First-principles data

* kesterite Cu2ZnSnSe4, iridium substituting for tin, 12.5% Ir doping: hybrid DFT (HSE06) (remark: doubtful: the k-mesh, or the interpolation on it, may be too coarse) total spin magnetic moment of the cell 1 μ_B, highest spin magnetic moment among all atomic sites 0.031 μ_B
* Sn5HgSe6 (C2/m, monoclinic), bismuth substituting for tin (site 1 of 3), site fraction 1/15: DFT (r2SCAN) a-axis lattice constant 7.351 Å, b lattice parameter 12.67 Å, lattice parameter c 7.329 Å, mean dopant-site bond length (CN = 6) 2.966 Å, ΔV/V (per-atom volumes) 1.022 %
* In2Ga3PSb4 (Cm, monoclinic), neutral indium monovacancy (site 1 of 2), calculated in a cell of 30 atoms: DFT (r2SCAN) (remark: doubtful) total spin magnetic moment of the cell 0.336 μ_B, highest spin magnetic moment among all atomic sites 0.059 μ_B
* TiSnS3Se, free-standing 2D crystal: optB88-vdW (remark: doubtful) WF 6.56 eV
* TaNb2N3 (P-3m1, trigonal), oxygen substituting for nitrogen (site 4 of 4), site fraction 1/24: DFT (r2SCAN) a-axis lattice constant 2.961 Å, lattice parameter c 16.84 Å, mean dopant-site bond length (CN = 6) 2.242 Å, ΔV/V (per-atom volumes) 0.170 %
* ZrCuGaGe (P4/nmm, tetragonal), neutral germanium monovacancy, calculated in a cell of 32 atoms: hybrid DFT (HSE06) near-Fermi-level density of states (DOS, window half-width ≈ 0.4 eV) 0.438 states/eV per atom
* CaMgGe (Pnma), (100) surface, 11.1 Å film: r2SCAN+rVV10 valence band maximum below the vacuum level 2.11 eV
* Pt5P2 (C2/c, monoclinic): DFT-PBEsol near-Fermi-level density of states (DOS, window half-width ≈ 0.4 eV) 0.421 states/eV per atom
* Rb2MgI4 (I4/mmm, tetragonal): hybrid DFT (HSE06) modulus of rigidity (Hill average) 5.53 GPa, polycrystalline Young's modulus (Hill) 14.50 GPa, elastic stiffness constant C11 23.58 GPa, elastic stiffness constant C12 5.30 GPa, elastic stiffness constant C13 8.15 GPa, elastic stiffness constant C33 24.12 GPa
* TaNb3S10 (P1, triclinic): DFT (r2SCAN) electron effective mass m* 0.27 m0
* BaGe7P12 (R-3, rhombohedral), tin substituting for germanium (6-fold site), site fraction 1/14: hybrid DFT (HSE06) energy of substitution -0.29 eV
* In3AlN2AsP (P1): SOGGA near-Fermi-level density of states (DOS, window half-width ≈ 0.4 eV) 0.058 states/eV per atom
* Ni4CuIn (F-43m, cubic): DFT-PBEsol (remark: not the ground state; doubtful) near-Fermi-level density of states (DOS, window half-width ≈ 0.4 eV) 0.994 states/eV per atom
* BiAs2SbSe2Te4 (Pm): r2SCAN+D3(BJ) reciprocal of the direction-averaged inverse hole effective mass 0.202 m0
* Ti2Mo2S7Te (P3m1, trigonal), neutral molybdenum antisite on the titanium site (6-fold site), 36-atom supercell, referenced to the pure elements: rVV10 (remark: doubtful: the cell isn't fully relaxed) defect formation enthalpy ΔHf 1.51 eV
* Ir3Zn7 (P-1), Al substituting for Zn (site 4 of 4), 1 in 21: SCAN+rVV10 (remark: doubtful: it includes the strain energy of another functional's geometry) energy of substitution -0.75 eV
* AgCu2SnSe4 (I-42m, tetragonal), neutral selenium monovacancy, calculated in a cell of 32 atoms: DFT-PBEsol near-Fermi-level density of states (DOS, window half-width ≈ 0.4 eV) 0.486 states/eV per atom
* Ca2Pd3Sn2 (R3m, rhombohedral), sodium substituting for calcium (11-fold site), 25% Na doping: DFT (LDA) near-Fermi-level density of states (DOS, window half-width ≈ 0.4 eV) 0.486 states/eV per atom
* (010)-oriented Pt7Cu4 surface (P-1, triclinic), slab thickness = 13.8 Å: hybrid DFT (HSE06) WF 5.10 eV
* CuInSn2 (P4/mmm, tetragonal): DFT (r2SCAN) (remark: doubtful) Fermi-surface average of vF 9.327 10⁵ m/s
* D024 TiPt3, lithium substituting for platinum (site 2 of 2), site fraction 1/24: r2SCAN-L (remark: doubtful: the cell isn't fully relaxed) energy of substitution 0.05 eV
* TiTaNbRh (P4mm, tetragonal): PET-OMat-S (machine-learned potential) elastic stiffness constant C44 69.06 GPa, Poisson's ratio from the Hill-averaged bulk and shear moduli 0.366, polycrystalline longitudinal sound velocity 4.853 km/s, polycrystalline transverse sound velocity 2.229 km/s, Debye temperature ΘD from the average sound velocity 292.4 K
* Ge2Si (P2/m), (001) surface, 9.7 Å film, hydrogen-capped: HSE12s calculated band gap 1.55 eV
* (0001)-oriented MoPt3Pd3 surface (P6_3/m, hexagonal), slab thickness = 6.7 Å: DFT-PBEsol γ_surf 1.97 J/m²